Computed values

| Compound | Symmetry | Case | Theory | Remark | Result |
|---|---|---|---|---|---|
| GaN | - | v_Ga–Cd_Ga pair, total magnetic moment 3 μB for q = -1 and 2 μB for q = -2 | HISS | the spin is unsure; the pair isn't bound at some charges; such values missed their lab check | vertical emission energy if radiative (electron capture at charge -1) 1.19 eV; vertical photoionization energy (electron release from charge -2) 2.60 eV; vertical emission energy if radiative (hole capture at charge -2) 1.46 eV; vertical photoionization energy (hole release from charge -1) 2.87 eV |
| gaseous HfCl2(NH3) | - | name: amminedichlorohafnium | binary-encounter-Bethe (BEB) theory on G0W0 levels//ωB97X-D3(BJ) | not checked against measurements; spin-contaminated | total electron-impact ionization cross section at 50 eV 16.2 Å²; total electron-impact ionization cross section at 70 eV 16.4 Å²; total electron-impact ionization cross section at 100 eV 15.4 Å²; total electron-impact ionization cross section at 200 eV 11.7 Å²; total electron-impact ionization cross section at 500 eV 6.69 Å²; total electron-impact ionization cross section at 1000 eV 4.00 Å² |
| reaction Cu(hfac)2(g) + 21/4 O3(g) → Cu(s) + 5/2 CF4(g) + 7/4 CO2(g) + 23/4 CO(g) + 21/4 O2(g) + 2 HF(g) | - | hfac: hexafluoroacetylacetonate | rev-vdW-DF2 | this method missed its lab check, putting depositions too far uphill | electronic reaction energy -14.60 eV; reaction free energy with each gas at 1 bar (200 °C) -23.20 eV; reaction free energy with each gas at 1 bar (300 °C) -24.88 eV; reaction free energy with each gas at 1 bar (400 °C) -26.53 eV |
| diamond-cubic Ge | Fd-3m | As on Ge's site next to a vacancy of Ge, at the measured lattice, charge 0, spin 1/2, about Cs symmetry, nucleus: Ge with 3 Ge at 2.47 to 2.48 Å, with the most spin | r²SCAN on HSE06 geometries | probably depends on the cell's size; sensitive to the k-mesh | net spin on the atom (in its Voronoi cell) 0.278 electrons |
| Co(CO)₃(NO) adsorbed on the Co/Si-terminated CoSi₂(110) surface | - | - | rev-vdW-DF2 | this method missed its lab check on binding energies; a bond is so stretched that an adsorbate may be little more than its pieces; a ligand is bound by another atom than usual | harmonic free energy of adsorption at 10 Pa (200 °C) -0.93 eV; harmonic free energy of adsorption at 10 Pa (300 °C) -0.62 eV; harmonic free energy of adsorption at 10 Pa (400 °C) -0.32 eV |
| reaction Ir(C2H4)2(acac)* → Ir(CH3C(O)CC(CH3)O)(C2H4)2* + H* on Ir(111) precovered with 15.5 Zn per nm² | - | 1.61 nm² cell, acac: acetylacetonate | r²SCAN+rVV10//rev-vdW-DF2 | the same calculation in rev-vdW-DF2 missed its lab check on clean surfaces' barriers; the barrier may be far too high, as the path may not begin at the reactant's lowest pose; it binds differently on the clean surface | energy of the transition state less that on the clean surface, both relative to the gas 2.65 eV |
| bare (110) surface of rutile SnO₂ | - | band of the antisymmetric Sn-O stretch of O bonded to Hf and three Sn (the lower in wavenumber of 2 such; one mode per cell) at the reacting site after the step HfCl4 → HfCl3* + Cl*, simulation cell of 1.3 nm² | r²SCAN+rVV10 | the product may have lower forms | mean length of the stretching bonds 2.126 Å; Cartesian force constant between the bond's two atoms (along the bond) 4.9 eV/Å² |
| Si-Si back-bond oxidation of edge SiHF-Si on an H-saturated Si10 cluster mimicking a (100) silicon face, by H₂O₂ and HCl in water | - | one-step oxidation mechanism, with 3 additional explicit waters, etchant as a preformed complex at 1 M | ωB97M-V/C-PCM//B3LYP-D4 | this method missed its lab check | Gibbs energy of the reactant complex relative to the separated reactants (25 °C) 34.4 kJ/mol; Gibbs energy of the transition state relative to the separated reactants (3 Si-O bonds form, Si-Si breaks, O-O breaks and 2 H transfers, 25 °C) 94.9 kJ/mol; Gibbs energy of the product complex relative to the separated reactants (25 °C) -483.7 kJ/mol |
| bare anatase TiO2(101) | - | N atom (bonded to H, N and C; donating an H bond to O) of intact adsorbed benzotriazole, coverage 0.86 per nm² | r²SCAN on r²SCAN+rVV10 geometries | - | Bader charge of N (ground state) -0.87 e; Bader charge of N (with the core hole, counting its charge) -0.93 e; adsorbate's gain of Bader electrons with the core hole (which overstates the charge transfer) 0.13 |
| amorphous In-Zn oxide (In:Zn = 1:1) | - | O atom (neighbours Zn at 1.97 Å (which has 4 O), Zn at 2.02 Å (4 O), In at 2.15 Å (5 O), In at 2.32 Å (5 O)), defect-free, quenched sample 5, 1 eV broadening, energy scale calibrated to ZnO's measured peak | r²SCAN with half a core hole | such values missed their lab check; a learned potential made the glass | onset of the O K-edge absorption (where the cross-section reaches 0.25 Mb) 531.54 eV; centroid of the O K-edge absorption (over 528 to 548 eV) 538.25 eV; peak energy of the O K-edge absorption (1st of 4 peaks) 533.7 eV; peak energy of the O K-edge absorption (2nd of 4 peaks) 535.1 eV; peak energy of the O K-edge absorption (3rd of 4 peaks) 537.8 eV; peak energy of the O K-edge absorption (4th of 4 peaks) 541.7 eV |
| amorphous indium gallium zinc oxide with an atomic ratio of In:Ga:Zn = 3:2:1 | - | O atom (bonded to 2 In and 1 Ga at 1.81 to 2.13 Å), defect-free quenched configuration #3 | LAK on r²SCAN geometries | such values missed their lab check; a learned potential made the glass | quadrupole coupling C_Q of ¹⁷O 4.62 MHz |
| monoclinic-phase Hf₀.₅Zr₀.₅O₂ (P21/c) with 3.12% of anion sites occupied by N and 3.12% by F | - | fully relaxed Hf₁₆Zr₁₆O₆₀N₂F₂ supercell, one special quasi-random structure | r²SCAN+rVV10 | - | mean static permittivity (at fixed strain) 18.2; lowest principal static permittivity (at fixed strain) 15.3; middle principal static permittivity (at fixed strain) 19.1; highest principal static permittivity (at fixed strain) 20.1 |
| Ga on Si's site near the interface of Si3N4 on the polar faces of GaN | - | 2.8 Å into the amorphous Si3N4 from interface 2, the N face, (000-1), of GaN against Si3N4, at a site bonded to 4 N | hybrid DFT (HSE06) | one site in one model; this method missed its lab check | isotropic N-14 hyperfine coupling of the atom with the most spin (charge state 0) 25.5 MHz |
| otherwise Cl-covered Si(001)-2×1 | - | reaction InCl3(g) → InCl2* + Cl* (dissociative adsorption) at the two atoms of one dimer (bare Si and bare Si), 2.36 nm² cell | RPBE//r²SCAN+rVV10 | not checked against measurements | reaction energy (from the separated reactants to the product) -1.73 eV |
| free-standing single-layer hexagonal BN | - | recoil ejection of B from the surface, B recoil of 20.46 eV, one trajectory, polar 50° from the outward normal, azimuth random among open directions, B outermost with 3 bonds to surface N atoms, 4.06 nm² cell, 0 K | r²SCAN molecular dynamics | - | force pulling the B back (at 4.53 fs) 2.23 eV/Å; force pulling the B back (at 8.9 fs) 4.79 eV/Å; force pulling the B back (at 15.17 fs) 1.19 eV/Å; force pulling the B back (at 21.81 fs) 2.31 eV/Å; force pulling the B back (at 32.14 fs) 2.16 eV/Å; force pulling the B back (at 49.56 fs) 0.47 eV/Å |
| oxygen interstitial (O_i) in the vicinity of the monolayer MoS₂/a-HfO₂ interface | - | 5.5 Å deep in the a-HfO₂ layer measured from interface 1, with bonds to 1 Hf and 1 O when charged +1, and to 3 Hf when charged -2 | HISS | one site in one model; one charge is only metastable; the same calculation in HSE06 missed its lab check | transition level above valence band of monolayer MoS2 (+1/0) -0.07 eV |
| reaction Al(N(CH3)2)(dmap)* → Al(N(CH3)2)* + dmap* on Al-terminated NiAl(100) | - | dmap: 1-dimethylamino-2-propoxide | harmonic transition-state theory on r²SCAN+rVV10//rev-vdW-DF2 | the same calculation in rev-vdW-DF2 missed its lab check on barriers; only an estimate, as no saddle converged | log10 of the forward rate constant in s⁻¹ (200 °C) 2.0; log10 of the forward rate constant in s⁻¹ (300 °C) 4.1; log10 of the forward rate constant in s⁻¹ (400 °C) 5.6; log10 of the backward rate constant in s⁻¹ (300 °C, per site at unit coverages) 3.8 |
| C interstitial near the interface of SiO₂ on the (0001) and (000-1) faces of 4H-SiC, model 3 | - | d = 0.6 Å into a-SiO₂ from interface 2, 4H-SiC C face (0001̄) against SiO₂, charge +2 bonded to 1 C + 1 O, charge -2 bonded to 1 C + 1 H + 1 O + 1 Si | hybrid DFT (HSE06) | one site in one model; a metastable level; includes a wider rearrangement of the stack; the defect moves or rebonds away from this site; this method missed its lab check | transition level above valence band of 4H-SiC (-1/-2) 3.07 eV; transition level below conduction band of 4H-SiC (-1/-2) 0.06 eV; transition level above valence band of amorphous SiO2 (-1/-2) 5.69 eV; transition level below conduction band of amorphous SiO2 (-1/-2) 1.78 eV |
| amorphous indium gallium zinc oxide with an atomic ratio of In:Ga:Zn = 2:1:1 | - | O atom (neighbours Ga at 1.80 Å (which has 4 O), Zn at 2.07 Å (5 O), In at 2.12 Å (5 O)), defect-free quenched configuration #6, spectral broadening 1 eV, measured ZnO peak used as the energy calibration standard | r²SCAN with half a core hole | not checked against measurements; a learned potential made the glass | peak cross-section of the O K-edge absorption (1st of 2 peaks) 1.40 Mb; peak cross-section of the O K-edge absorption (2nd of 2 peaks) 0.88 Mb |
| surface reaction SiBr₂Cl₂(a) → SiBr₂Cl(a) + Cl(a) on the Si termination of HfSi(210) (unit cell axes b < c < a) | - | - | rev-vdW-DF2 | not checked against measurements | reaction energy (each species adsorbed separately) -2.34 eV |
| amorphous Al₂O₃ with a surface fluorine density of 7.2 nm⁻² | - | surface Al atom (bonded to 4 O and F, and to O of the adsorbate; 1.7 Å below the adsorbate-free surface's top heavy atom) beside intact adsorbed hexafluoroacetylacetone (enol), adsorbate coverage of 0.90 per nm² | HSE06 ΔSCF on r²SCAN+rVV10 geometries | its lab check passed, but had no case like this; one small patch, and a learned potential made the glass; the surface is metastable, as it has a lower form; its calibration, in a metal, may not carry over | core-level Al 2p3/2 binding energy (from the vacuum level of the adsorbate-free surface, calibrated to one measured line) 81.92 eV |
| the reaction SiH2I2* → SiHI2* + H* on Si-terminated MnP-type RhSi(011) (axes b < a < c) precovered with 4.4 CH2CHCH2 per nm² | - | 1.58 nm² cell | r²SCAN+rVV10//rev-vdW-DF2 | not checked against measurements; the layer rearranges into a higher form than its reference, and a lower one may exist | reaction energy (each species adsorbed separately) -0.92 eV |
| α-quartz SiO₂(0001) with a geminal silanol density of 9.7 nm⁻² | - | band of the Si-O stretch of O bonded to Hf and Si (mixed with the Hf-O stretch of O bonded to Hf and Si; one mode per cell) at the reacting site after the step O-H* + HfCl4 → O-HfCl3* + HCl, simulation cell of 1.4 nm² | r²SCAN+rVV10 | not checked against measurements; the product may have lower forms | infrared intensity (per cell, field normal to the surface) 170 km/mol |
| V_O+NH near the interface of amorphous SiO₂ on amorphous InGaZnO₄ | - | in the amorphous InGaZnO₄, 6.4 Å away from interface 1 | DFT (r2SCAN) | one site in one model; the passivant doesn't stay bonded at the defect; this method missed its lab check | O-H bond length (charge state +6) 0.996 Å; harmonic O-H stretch wavenumber (charge state +6) 3065 cm-1; anharmonic O-H stretch wavenumber (charge state +6) 2653 cm-1; harmonic O-D stretch wavenumber (charge state +6) 2232 cm-1; anharmonic O-D stretch wavenumber (charge state +6) 2020 cm-1 |
| HfO₂ (amorphous) | - | reaction Hf-O + H2S → Hf-SH + H-O of one molecule with one Hf-O bond, at one 2.08 Å bond picked for a low transition state and for a low product, with the attacked Hf bonded to 6 O, and the leaving O to 3 Hf at angles of 106° and 147° to the bond, with the molecule beside it, before it reacts | r²SCAN+rVV10 | a learned potential made the glass; other bonds change too | Bader charge of the attacked Hf 2.63 e; Bader charge of the leaving O -1.31 e; Bader charge of the molecule's S -0.39 e; Bader charge of the transferred H 0.20 e |
| monoclinic ZrO₂ | P2₁/c, monoclinic | Ga_Zr–C_O pair, charge 0, spin 1/2, on the O site with 3 Zr at a mean 2.09 Å, about C1 symmetry, nucleus: O with 3 Zr at 2.10 to 2.19 Å, 2.77 Å from the atom with the most spin | hybrid DFT (HSE06) | this charge is never the stable one | principal ¹⁷O hyperfine value (smallest in size) -7.36 MHz; principal ¹⁷O hyperfine value (middle in size) -7.53 MHz; principal ¹⁷O hyperfine value (largest in size) -24.0 MHz; core-polarization part of the isotropic ¹⁷O hyperfine coupling 4.33 MHz |
| HfZrO₄ | Pc, monoclinic | C_O defect, 1Hf+2Zr-coordinated O site (mean 2.11 Å), net spin polarization 1 μB in the +1 charge state and 0 μB in the 0 charge state, +1 state taken in its metastable configuration | HISS | one charge is never the lowest (negative U) | mass-weighted displacement ΔQ between the charge states (+1/0) 2.58 amu^½ Å; largest displacement of an atom between the charge states (+1/0) 0.13 Å |
| wurtzite CdS (P63mc) with I on 2.78% of the S sites (5.5×10²⁰ cm⁻³) | - | periodic array of neutral dopants, at the undoped r2SCAN+rVV10 lattice, no spin-orbit coupling | DFT (r2SCAN) | not checked against measurements | dopant scattering potential for electrons (rms matrix element times cell volume, between states 0.47 Å⁻¹ apart and 0.85 eV from the band edge) 32 eV Å³ |
| the transition state of the gas-phase protolysis MoCl2F2 + HF → MoClF3 + HCl | - | triplet path | ωB97X-D3(BJ) | - | H-Cl distance (forming bond) 1.87 Å; H-Cl Mayer bond order (forming bond) 0.23 |
| a-Ga₂O₃ | - | O atom (bonded to 3 Ga; 3.23 Å from the defect) at an O vacancy holding one H (charge -1; as H on metal; the missing O was bonded to 3 Ga; nearest metals Ga at 1.4 Å, Ga at 1.7 Å, Ga at 2.1 Å, Ga at 3.1 Å and Ga at 3.5 Å) | HSE06 on r²SCAN geometries | such values missed their lab check; a learned potential made the glass; metals trap two of the electrons | quadrupole coupling C_Q of ¹⁷O 6.05 MHz |
| a-InGaO (In:Ga = 1:1) | - | In atom (bonded to 5 O; 2.80 Å from the defect) at interstitial H (charge -1; as H on metal; nearest metals In at 1.7 Å, Ga at 2.7 Å, In at 2.8 Å, Ga at 2.8 Å and Ga at 3.4 Å) | LAK on r²SCAN geometries | such values missed their lab check, which had only other elements; a learned potential made the glass; usually not the lowest form at this charge | quadrupole coupling C_Q of ¹¹⁵In 158 MHz |
| amorphous indium gallium zinc oxide with an atomic ratio of In:Ga:Zn = 1:2:1 | - | In atom (with a share of the trapped electrons; neighbours O at 2.07, 2.16 and 2.23 Å; nearest metal Ga at 2.64 Å; 1.25 Å from the defect) at an O vacancy (charge 0; the missing O was bonded to 1 In, 1 Ga and 1 Zn; nearest metals In at 1.3 Å, Ga at 1.7 Å, Zn at 3.2 Å, In at 3.4 Å and Zn at 3.5 Å) | DFT (r2SCAN) | such values missed their lab check, which had only other elements; a learned potential made the glass; includes a lasting rearrangement of the glass | quadrupole coupling C_Q of ¹¹⁵In -396 MHz; field-gradient asymmetry η 0.76 |